DFT results

DFT (PBE) gives HfZrVN₃ in P3m1, #156 (sheared by +2.25% between the [112̄0] and [0001] axes) (remark: doubtful) a density of states within about 0.2 eV of the Fermi energy of 0.518 states/eV per atom, an energy difference ΔE with respect to the unstrained lattice of 3.152 meV/atom and a tangential stress of 4.112 GPa.
DFT (PBE) gives Sr2TiRuO6 in P4/mmm (on the lattice of Sr2HfRuO6) a density of states within about 0.2 eV of the Fermi energy of 0.266 states/eV per atom, a spin polarization near the Fermi level of -47.78 % and a highest spin moment of any atom of 1.357 Bohr magnetons.
DFT (PBE) predicts that CaMnSe3 in I4/m (+1.5% biaxial strain in the (110) plane, other dimensions held) (remark: not the ground state; doubtful: the cell's symmetry or starting geometry may have kept it from a lower structure) has a density of states within about 0.2 eV of the Fermi energy of 0.339 states/eV per atom, a highest spin moment of any atom of 3.058 Bohr magnetons and an energy difference ΔE with respect to the unstrained lattice of 3.657 meV/atom.
rVV10 predicts that a sheet of MoReS3Se has a density of states within about 0.2 eV of the Fermi energy of 0.562 states/eV per atom.
DFT (PBE) gives Sc₃La in Fm3̄m, #225 a density of states within about 0.2 eV of the Fermi energy of 1.647 states/eV per atom, a Fermi velocity averaged over the Fermi surface of 2.325 10⁵ m/s, a polycrystalline shear modulus in the Voigt-Reuss-Hill approximation of 17.13 GPa, a Young's modulus E in the Hill approximation of 45.70 GPa, a stiffness matrix element C11 of 50.40 GPa and a stiffness matrix element C12 of 43.61 GPa.
DFT (LDA) gives In₃SbTe₆ in R3m, #160 a density of states within about 0.2 eV of the Fermi energy of 0.282 states/eV per atom.
DFT (r2SCAN) gives Hg2SSe in Amm2 (on the lattice of Pb2SSe) (remark: doubtful) a density of states within about 0.2 eV of the Fermi energy of 0.147 states/eV per atom.
DFT (r2SCAN) predicts that AlCu in P4/mmm has a density of states within about 0.2 eV of the Fermi energy of 0.291 states/eV per atom and a Fermi velocity averaged over the Fermi surface of 9.143 10⁵ m/s.